| compound | space group | system | theory | result | observed |
|---|---|---|---|---|---|
| hexagonal In3AsSe3 | P6_3mc, #186 | - | r2SCAN+rVV10 | CBM effective mass 0.16 m₀ | - |
| Sr2MgSi2 | P4/mbm | - | DFT-r2SCAN | site magnetic moment (max.) 0.06 μ_B; magnetization 0.05 T; absolute value of the spin polarization at EF 16 % | - |
| trigonal Mg2TiPd3 | P-3m1, #164 | - | DFT-PBEsol | formation energy -0.6 eV/atom | - |
| scheelite-type ZrGeO4 | - | temperature: 600 | Boltzmann equation in PET-MAD (on a structure that the potential relaxed and DFT didn't) | κ-weighted median phonon MFP (MLIP, BTE, 600 K) 12.0 nm | - |
| Tl5Te2I | I4/mcm | - | r2SCAN+rVV10 | formation energy -0.5 eV/atom | formation enthalpy = -301.1 kJ/mol, or -0.3901 eV/atom (298 K, EMF) |
| hexagonal CuAu5 | P-62m, #189 | - | DFT-r2SCAN | cell volume per atom 17 A^3/atom | - |
| tetragonal LiAl2 | I4/mmm, #139 | wavelength: 633, thickness: 10 | DFT-PBEsol | b* color value (+ yellow, − blue) -3; chroma √(a*² + b*²) 3; solar absorptivity of a planar surface 25 %; visible light transmission (VLT) at 10 nm film thickness 9 %; spectral bandwidth of optical hyperbolicity 0.00 eV; reflectance difference between polarizations at 633 nm 23 points | - |
| tetragonal NaAuZn | P4/nmm, #129 | - | DFT-PBE | density 7.16 g cm⁻³; formation energy with respect to competing phases -17 meV atom⁻¹; E_coh per atom 2.00 eV/atom; density of states at the Fermi level 0.28 per eV per atom | - |
| tetragonal NH4InCl4 | I4_1/a, #88 | - | HSE06+D3 | formation energy -1.0 eV/atom | - |
| orthorhombic SrZn2 | Imma, #74 | - | DFT-r2SCAN | formation energy -0.3 eV/atom | - |
| CsNaS | P4/nmm | - | r2SCAN, of the electrons alone, at long wavelengths | optical birefringence 0.004; real part of the refractive index 1.897 | - |
| rhombohedral LiSbF6 | R-3, #148 | - | DFT-HSE06 | calculated Eg^dir 7.76 eV | - |